formula  space group  system  functional  remark  change in the rigid work of separation per Mn atom (from the pure crystal's) [eV]  peak traction (in rigid separation) [GPa]  relative change in the peak traction (from the pure crystal's) [%]
Cu  Fm-3m  cleavage through a sheet of Mn on Cu sites in the (111) plane, 9.04 Mn per nm² or 1 per 2 primitive cells of the plane, neutral cell, cut between atomic planes 2.06 Å apart  r2SCAN meta-GGA  not checked against measurements  -0.01  22.2  -0.3